When Np1 O12 Pa3 Tl4 in #229 is calculated with HSE06 hybrid DFT, the theoretical Eg is 3.17 eV. We ran HSE06 hybrid DFT on Ge1 Mn1 O6 Te1 in #149 and found that its theoretical Eg is 3.22 eV. When H8 K2 Mg1 N4 in #14 is calculated with HSE06 hybrid DFT, the theoretical Eg is 3.96 eV. We ran HSE06 hybrid DFT on Li3 O6 Sb1 Zn2 in #12 and found that its theoretical Eg is 4.55 eV. Experiment gives Na3Sb (P63/mmc) a band gap of 1.1 eV (α). We ran HSE06 hybrid DFT on Na3As-type sodium antimonide and found that its theoretical Eg is 1.04 eV. We ran HSE06 hybrid DFT on Au1 P1 Sr1 in #187 and found that its theoretical Eg is 0.00 eV. When C6O3N6 in P21 is calculated with r2SCAN+rVV10, the theoretical Eg is 2.89 eV. We ran r2SCAN+rVV10 on Au2 Bi4 Rh1 in #12 and found that its theoretical Eg is 0.00 eV.